Simulation summary

compound & space group & observed & method & remark & result \\
\hline
tetragonal RbCdF3 & - & - & r2SCAN & without LO-TO splitting & highest-frequency Γ mode without LO–TO splitting 497 cm⁻¹ \\
ScIn(BO3)2 & R-3 & - & r2SCAN, averaged at 300 K & - & average effective mass of holes 1.73 mₑ \\
Li7PbSi2 & R3m & - & r2SCAN & - & magnetic moment 0.00 μ_B/atom \\
Mg2ZnBN3 & P63/mmc & - & r2SCAN+rVV10 & - & formation enthalpy -0.88 eV/atom \\
YZn10Al2 & Immm & - & r2SCAN+rVV10 & - & formation enthalpy -0.21 eV/atom \\
CsNb3SnSb4 & P6/mmm & - & r2SCAN & - & magnetic moment 0.00 μ_B/atom \\
Ga2PSe & P-3m1 & - & r2SCAN, averaged at 300 K & - & average effective mass of holes 0.30 mₑ \\
LiFeSb & F-43m & - & r2SCAN & - & formation enthalpy -0.05 eV/atom \\
LuMg4O4N & I4/mmm & - & HSE06 & - & magnetic moment 0.00 μ_B/atom \\
K2ZnO2 & Ibam & - & HSE06 & - & formation enthalpy -1.32 eV/atom \\
YTh & P4/mmm & - & PBEsol & - & volume per atom 30.6 Å³ per atom \\
Li2PdAu & I4/mmm & - & r2SCAN & - & E_compound − E_competing phases -13 meV per atom; atomization energy per atom 3.17 eV/atom \\
Ba3Ti3O6(BO3)2 & P-62m & - & r2SCAN & - & m_e* 1.24 mₑ \\
A15 Mo3Si & Pm-3n & - & a calculation of the electrons' pair interaction (RPA screening on LDA's bands) & - & dimensionless screened Coulomb repulsion μ 0.18 \\
LiPb2InSe4 & C2/m & - & r2SCAN+rVV10 & - & formation enthalpy -0.80 eV/atom \\
AlSb & F-43m & static permittivity 11 (zincblende) & r2SCAN & - & low-frequency dielectric constant 11.5 \\